We ran rev-vdW-DF2 on MoReTe₄ (P6̄m2) and found that its volume is 25.5 Å^3/atom.
When Ag₂Mg₂Sr (I4/mmm) is calculated with HSE06 (remark: without LO-TO splitting), the ω_max(Γ) is 233 cm⁻¹.
When C₂₀H₁₀N₄O₂ (P1̄) (at a pressure of 1 GPa) is calculated with r2SCAN+rVV10, the calculated bandgap energy is 1.26 eV.
When Ga₂Sr (P6/mmm) is calculated with PBEsol+D3(BJ), the calculated bandgap energy is 0.00 eV.
When H₄SrTi (R3̄m) is calculated with PBEsol (remark: without LO-TO splitting), the ω_max(Γ) is 1530 cm⁻¹.
We ran PBE0-1/3 on ordered Mg₀.₂₅Cd₀.₅Hg₀.₂₅S (I4̄2m) (uniaxial strain ∥ [100]: -0.8%) and found that its calculated bandgap energy is 3.40 eV.
When CdF₆Zr (R3̄) is calculated with r2SCAN (remark: doubtful: the cell is unstable against strain in DFT), the second-order elastic constant C44 is 22.90 GPa, the VRH Poisson's ratio is -0.103, the longitudinal wave velocity of the polycrystalline aggregate is 2.264 km/s, the v_t (polycrystal) is 1.674 km/s and the elastic-constant Debye temperature T_D is 208.7 K.
When Fe13Ni (Amm2) is calculated with r2SCAN (remark: doubtful: it relaxed to a cell whose proportions differ from the given one's by over 8%), the volume is 12.0 Å^3/atom.
We ran HSE12 on MnNb₃ (P4/nmm) (remark: not the ground state) and found that its calculated bandgap energy is 0.00 eV.
When Se₆SnTi₂ (P3̄1m) is calculated with LDA, the electronic DOS in a window of about ±0.2 eV centered on the Fermi energy is 0.390 states/eV per atom.
We ran r2SCAN+D3(BJ) on Nb2Mo2S7Se (P3m1) and found that its formation energy is -1.10 eV/atom.
We ran PBEsol on IrO₆Sr₃ (Fm3̄m) (in the unit cell of Ba₃IrO₆) and found that its net spin moment is 0.26 μ_B/atom.